Simulation summary

crystal & case & theory & remark & result \\
\hline
gaseous GeEtCl2 & name: dichloro(ethyl)germanium & G0W0@ωB97X-D3(BJ)//ωB97X-D3(BJ) & not checked against measurements & binding energy of occupied level 19, counted from the highest, with levels of like energy grouped 25.4 eV \\
gaseous MoF5(NHMe) & name: pentafluoro(methylamido)molybdenum & G0W0@ωB97X-D3(BJ)//ωB97X-D3(BJ) & not checked against measurements & binding energy of occupied level 19, counted from the highest, with levels of like energy grouped 35.8 eV; binding energy of occupied level 20, counted from the highest, with levels of like energy grouped 36.3 eV; binding energy of occupied level 21, counted from the highest, with levels of like energy grouped 37.1 eV \\
gaseous MoCp2Br2 & name: dibromobis(cyclopentadienyl)molybdenum & G0W0@ωB97X-D3(BJ)//ωB97X-D3(BJ) & not checked against measurements & binding energy of occupied level 19, counted from the highest, with levels of like energy grouped 21.8 eV; binding energy of occupied level 20, counted from the highest, with levels of like energy grouped 23.4 eV; binding energy of occupied level 21, counted from the highest, with levels of like energy grouped 27.9 eV \\
gaseous W(CO)4(PF3) & name: tetracarbonyl(trifluorophosphine)tungsten & G0W0@ωB97X-D3(BJ)//ωB97X-D3(BJ) & not checked against measurements & binding energy of occupied level 19, counted from the highest, with levels of like energy grouped 22.5 eV; binding energy of occupied level 20, counted from the highest, with levels of like energy grouped 33.7 eV; binding energy of occupied level 21, counted from the highest, with levels of like energy grouped 34.8 eV; binding energy of occupied level 22, counted from the highest, with levels of like energy grouped 38.3 eV; binding energy of occupied level 23, counted from the highest, with levels of like energy grouped 39.8 eV \\
gaseous Ru(OMe)2 & name: dimethoxoruthenium & G0W0@ωB97X-D3(BJ)//ωB97X-D3(BJ) & not checked against measurements & binding energy of occupied level 19, counted from the highest, with levels of like energy grouped 15.7 eV; binding energy of occupied level 20, counted from the highest, with levels of like energy grouped 16.2 eV; binding energy of occupied level 21, counted from the highest, with levels of like energy grouped 21.8 eV; binding energy of occupied level 22, counted from the highest, with levels of like energy grouped 29.6 eV; binding energy of occupied level 23, counted from the highest, with levels of like energy grouped 30.2 eV \\
gaseous IrCl4 & name: iridium tetrachloride & G0W0@ωB97X-D3(BJ)//ωB97X-D3(BJ) & not checked against measurements & binding energy of occupied level 19, counted from the highest, with levels of like energy grouped 16.2 eV; binding energy of occupied level 20, counted from the highest, with levels of like energy grouped 25.2 eV; binding energy of occupied level 21, counted from the highest, with levels of like energy grouped 25.6 eV; binding energy of occupied level 22, counted from the highest, with levels of like energy grouped 26.1 eV \\
gaseous MoO2Cl2(SMe2) & name: dichloro(dimethyl sulfide)dioxomolybdenum & G0W0@ωB97X-D3(BJ)//ωB97X-D3(BJ) & not checked against measurements & binding energy of occupied level 19, counted from the highest, with levels of like energy grouped 24.4 eV; binding energy of occupied level 20, counted from the highest, with levels of like energy grouped 26.4 eV; binding energy of occupied level 21, counted from the highest, with levels of like energy grouped 28.4 eV \\
gaseous NbCl5(OMe2) & name: pentachloro(dimethyl ether)niobium & G0W0@ωB97X-D3(BJ)//ωB97X-D3(BJ) & not checked against measurements & binding energy of occupied level 19, counted from the highest, with levels of like energy grouped 24.5 eV; binding energy of occupied level 20, counted from the highest, with levels of like energy grouped 25.0 eV; binding energy of occupied level 21, counted from the highest, with levels of like energy grouped 33.4 eV \\
gaseous HfCl4(NHMe2) & name: tetrachloro(dimethylamine)hafnium & G0W0@ωB97X-D3(BJ)//ωB97X-D3(BJ) & not checked against measurements & binding energy of occupied level 19, counted from the highest, with levels of like energy grouped 29.9 eV \\
gaseous WF3Cl3 & name: trichlorotrifluorotungsten & G0W0@ωB97X-D3(BJ)//ωB97X-D3(BJ) & not checked against measurements & binding energy of occupied level 19, counted from the highest, with levels of like energy grouped 37.6 eV \\
gaseous CoCp(CO)(N2) & name: carbonyl(cyclopentadienyl)(dinitrogen)cobalt & G0W0@ωB97X-D3(BJ)//ωB97X-D3(BJ) & not checked against measurements; a ground state's spin is unsure & binding energy of occupied level 19, counted from the highest, with levels of like energy grouped 27.3 eV; binding energy of occupied level 20, counted from the highest, with levels of like energy grouped 34.2 eV; binding energy of occupied level 21, counted from the highest, with levels of like energy grouped 34.4 eV \\
gaseous Mo(cod)(CO)3 & name: tricarbonyl(1,5-cyclooctadiene)molybdenum & G0W0@ωB97X-D3(BJ)//ωB97X-D3(BJ) & not checked against measurements & binding energy of occupied level 19, counted from the highest, with levels of like energy grouped 17.7 eV; binding energy of occupied level 20, counted from the highest, with levels of like energy grouped 17.7 eV; binding energy of occupied level 21, counted from the highest, with levels of like energy grouped 17.9 eV; binding energy of occupied level 22, counted from the highest, with levels of like energy grouped 18.6 eV; binding energy of occupied level 23, counted from the highest, with levels of like energy grouped 20.0 eV; binding energy of occupied level 24, counted from the highest, with levels of like energy grouped 22.0 eV \\
gaseous NbF5(NHMe2) & name: (dimethylamine)pentafluoroniobium & G0W0@ωB97X-D3(BJ)//ωB97X-D3(BJ) & not checked against measurements & binding energy of occupied level 19, counted from the highest, with levels of like energy grouped 30.0 eV; binding energy of occupied level 20, counted from the highest, with levels of like energy grouped 35.2 eV; binding energy of occupied level 21, counted from the highest, with levels of like energy grouped 36.1 eV \\
gaseous BMe2(dmp) & name: (3-dimethylaminopropyl)dimethylborane & G0W0@ωB97X-D3(BJ)//ωB97X-D3(BJ) & not checked against measurements & binding energy of occupied level 19, counted from the highest, with levels of like energy grouped 20.8 eV; binding energy of occupied level 20, counted from the highest, with levels of like energy grouped 21.8 eV; binding energy of occupied level 21, counted from the highest, with levels of like energy grouped 22.4 eV; binding energy of occupied level 22, counted from the highest, with levels of like energy grouped 23.7 eV; binding energy of occupied level 23, counted from the highest, with levels of like energy grouped 24.7 eV; binding energy of occupied level 24, counted from the highest, with levels of like energy grouped 29.7 eV \\
gaseous FeCpMe(CO)2 & name: dicarbonyl(cyclopentadienyl)(methyl)iron & G0W0@ωB97X-D3(BJ)//ωB97X-D3(BJ) & not checked against measurements & binding energy of occupied level 19, counted from the highest, with levels of like energy grouped 23.1 eV; binding energy of occupied level 20, counted from the highest, with levels of like energy grouped 27.6 eV; binding energy of occupied level 21, counted from the highest, with levels of like energy grouped 34.4 eV \\
gaseous Mo(CO)5(PMe3) & name: pentacarbonyl(trimethylphosphine)molybdenum & G0W0@ωB97X-D3(BJ)//ωB97X-D3(BJ) & not checked against measurements & binding energy of occupied level 19, counted from the highest, with levels of like energy grouped 23.0 eV; binding energy of occupied level 20, counted from the highest, with levels of like energy grouped 24.9 eV; binding energy of occupied level 21, counted from the highest, with levels of like energy grouped 34.1 eV \\